{"formula": "ordered Ta0.5Nb0.5N", "sg": "Pmma", "case": "neutral vacancy on the N sublattice (next to 4 Nb and 2 Ta), 32-atom supercell", "xc": "DFT (LDA)", "density of states within about 0.4 eV of the Fermi level [states/eV per atom]": 0.282}
{"formula": "SrHfNi2Sb2", "sg": "R3m", "case": "neutral Sb-on-Hf antisite defect, 24-atom supercell", "xc": "DFT-PBE", "density of states within about 0.4 eV of the Fermi level [states/eV per atom]": 0.283}
{"formula": "YRu2Si2", "sg": "I4/mmm", "case": "Zr replacing Y, 1 of 5 replaced", "xc": "DFT-PBEsol", "density of states within about 0.4 eV of the Fermi level [states/eV per atom]": 0.506}
{"formula": "NbMo2SnS8", "sg": "P-6m2", "xc": "PBE+D3(BJ)", "density of states within about 0.4 eV of the Fermi level [states/eV per atom]": 0.235}
{"formula": "Cu3Ir", "sg": "Pm-3m", "xc": "DFT (LDA)", "density of states within about 0.4 eV of the Fermi level [states/eV per atom]": 0.666, "energy of mixing from Ir and Cu in the Fm-3m structure [meV/atom]": 125.6}
{"formula": "ordered W0.5Mo0.5N", "sg": "P3m1", "xc": "DFT-PBE", "density of states within about 0.4 eV of the Fermi level [states/eV per atom]": 0.407}
{"formula": "TiWAlC", "sg": "P-3m1", "case": "neutral vacancy on the W sublattice, 32-atom supercell", "xc": "DFT-PBE", "density of states within about 0.4 eV of the Fermi level [states/eV per atom]": 0.323}
{"formula": "HfZrCN", "sg": "R3m", "case": "Sn substituting for Zr, 1 in 7", "xc": "DFT-PBE", "density of states within about 0.4 eV of the Fermi level [states/eV per atom]": 0.260}
{"formula": "ordered Zr0.25Ti0.75Si2", "sg": "Cm", "xc": "DFT-PBE", "density of states within about 0.4 eV of the Fermi level [states/eV per atom]": 0.280}
{"formula": "Ge4Si3C", "sg": "R3m", "case": "neutral vacancy on the Ge sublattice (site 4 of 4), 32-atom supercell", "xc": "DFT-r2SCAN", "density of states within about 0.4 eV of the Fermi level [states/eV per atom]": 0.167}
{"formula": "LuScFe4O8", "sg": "C2/m", "case": "neutral vacancy on the Fe sublattice (site 1 of 2), 28-atom supercell", "xc": "DFT-PBEsol", "remark": "not the ground state", "density of states within about 0.4 eV of the Fermi level [states/eV per atom]": 0.506, "spin polarisation near the Fermi level [%]": -50.02, "net spin moment of the cell [μB]": 29.86, "largest spin moment on one atom [μB]": 3.542}
{"formula": "ScTe", "sg": "P63/mmc", "case": "neutral Sc interstitial, 32-atom cell", "xc": "DFT-r2SCAN", "density of states within about 0.4 eV of the Fermi level [states/eV per atom]": 0.711}